Computed values

## Sc$_6$WO$_{12}$ (space group R$\bar{3}$), under uniaxial strain of +1% in the [1$\bar{1}$00] direction
r2SCAN results
calculated band gap: 3.57 eV

## CoPd$_2$IrGe$_8$ (space group C2), 9 GPa
PBEsol results
calculated band gap: 0.00 eV

## WAg2Ni2 (space group C2/m), -3% biaxial strain in the (001) plane
mBEEF results
density of states within about 0.2 eV of the Fermi level: 0.411 states/eV per atom

## La$_4$BiS$_7$ (space group P$\bar{4}$m2), 2 GPa
LDA results
calculated band gap: 0.00 eV

## ScGa$_3$Al$_3$Sb$_7$ (space group R3m)
vdW-DF2 results
remark: doubtful: it includes the strain energy of another functional's geometry
energy of formation: -0.25 eV per atom

## TlGaSSe (space group P3m1)
HSE06+D3 results
calculated band gap: 0.92 eV

## PbHg$_2$BeTe$_4$ (space group R3m)
LAK results
mean electron mass: 0.40 electron masses

## CoNi4Cu2 (space group C2/m)
PET-OMat-S (machine-learned potential) results
volume: 11.0 Å³ per atom

## ScAuV2O7 (space group C2)
DD-r2SCANH results
calculated band gap: 3.56 eV

## CrPt2Cu (space group P4/mmm)
PBEsol results
volume: 13.3 Å³ per atom

## Sn6P3Se4S2 (space group C2/m)
rev-vdW-DF2 results
energy of formation: -0.27 eV per atom

## AlAsSSe3 (space group P1)
HSE06 results
calculated band gap: 1.97 eV